Computed values

## ZrPd2O6 (P-31m), Ir substituting for Pd, 1 in 6
DFT-LDA results
net spin magnetization integrated over the cell: 0.998 μB
highest spin magnetic moment among all atomic sites: 0.515 μB

## ordered IrGa0.75Al0.25 (P4/mmm, no. 123), He_i×, periodic cell with 32 atoms
r2SCAN meta-GGA results
remark: doubtful
electronic DOS in a window of about ±0.4 eV centered on the Fermi energy: 0.242 states/eV per atom

## InGaSeTe (P63mc)
rVV10 results
formation energy: -0.40 eV atom⁻¹

## HfGaAl (P4/nmm, no. 129), (001) surface plane, 20.9-Å-thick slab
r2SCAN meta-GGA results
average nearest-neighbor distance ⟨d_NN⟩: 2.716 angstrom
height difference between the highest and lowest nuclei in the film: 18.91 angstrom
smallest interatomic separation: 2.692 angstrom

## ordered Ba0.5Ca0.5F (R-3m, no. 166)
r2SCAN meta-GGA results
atomic volume: 26.3 Å^3/atom

## beta-Ta2N, vanadium incorporated on the Ta sublattice, 1 of 18 replaced
GGA-PBEsol results
energy of substitution: 0.17 eV

## Sc4ZrAg5 (P4/mmm), (110) surface, 4.7 Å film
GGA-PBEsol results
surface formation energy: 1.33 J/m^2

## LaCoBN (P4/nmm, no. 129)
HSE06 hybrid DFT results
theoretical band-gap energy: 0.00 eV

## ZrAuIn (F-43m)
r2SCANh results
onset of the high-absorption region (α ≥ 10/μm): 1.427 eV
reflectance R at λ = 589 nm: 51.22 %
n(589 nm): 5.317
extinction coefficient at 589 nm: 1.923
n(193 nm): 1.729
extinction coefficient at 193 nm: 2.341

## PdTi2Ge2 (P4/mbm, no. 127), (100) surface plane, 6.4-Å-thick slab
r2SCAN meta-GGA results
surface formation energy: 1.78 J/m^2

## Y2Pd2Au (P4/mbm, no. 127), (100) surface plane, 11.1-Å-thick slab
HSE06 hybrid DFT results
remark: doubtful: it includes the strain energy of another functional's geometry
surface formation energy: 1.24 J/m^2

## ordered Cs0.5Na1.5LaRuO6 (P-4m2, no. 115)
GGA-PBEsol results
formation energy: -1.72 eV atom⁻¹

## ZnHfN2 (P3m1, no. 156), (11-20) surface plane, 6.5-Å-thick slab
r2SCAN meta-GGA results
theoretical E_g^dir: 2.475 eV

## Mg2Sc2Cu (I4/mmm, no. 139)
PET-OMAD-S (machine-learned potential) results
G_H: 33.36 GPa
E_VRH: 83.08 GPa
elastic constant C11: 94.35 GPa
elastic constant C12: 33.17 GPa
elastic constant C13: 40.21 GPa
elastic constant C33: 74.91 GPa

## Ge6SiC (P1, no. 1), Va_Ge× (site 6 of 6), periodic cell with 32 atoms
GGA-PBEsol results
electronic DOS in a window of about ±0.4 eV centered on the Fermi energy: 0.239 states/eV per atom

## TiWO5 (Pmm2, no. 25), Nb_W, 25% Nb-doped
GGA-PBEsol results
electronic DOS in a window of about ±0.4 eV centered on the Fermi energy: 0.234 states/eV per atom

## MgV2O2F8, Va_F× (site 2 of 3) in a sheet, periodic cell with 26 atoms
r2SCAN meta-GGA results
remark: doubtful
CBM depth below vacuum: 6.58 eV

## Ti2Mo3Si4 (P2_1/c, no. 14)
HSE03 results
electronic DOS in a window of about ±0.4 eV centered on the Fermi energy: 0.538 states/eV per atom

## Ta2WMo (P4/mmm)
EAM (force field) results
remark: without LO-TO splitting
ω_max(Γ): 209 cm-1

## TiNb2Mo4Al (R-3m, no. 166), (10-10) surface plane, 3.9-Å-thick slab
HSE06 hybrid DFT results
remark: doubtful: it includes the strain energy of another functional's geometry
surface formation energy: 2.52 J/m^2

## SrCaMg2Ag4 (Pmm2)
LAK results
remark: doubtful: it includes the strain energy of another functional's geometry
formation energy: -0.12 eV atom⁻¹

## Sr3PbTe4 (Pmmm), neutral Pb vacancy, 32-atom cell, from the pure elements
r2SCAN meta-GGA results
E_form: 3.10 eV

## TaPtZn2 (P4mm, no. 99), Mn_Ta, 1 of 8 replaced
BEEF-vdW results
electronic DOS in a window of about ±0.4 eV centered on the Fermi energy: 0.394 states/eV per atom
electron spin polarization in an energy window around E_F: -1.04 %
net spin magnetization integrated over the cell: 2.249 μB
highest spin magnetic moment among all atomic sites: 2.862 μB

## CrPS3Te, Zn substituting for Cr in a sheet, 1 in 6
MGGAC results
theoretical widest gap in the density of states around E_F: 0.975 eV
theoretical electronic gap between occupied and empty levels: 0.323 eV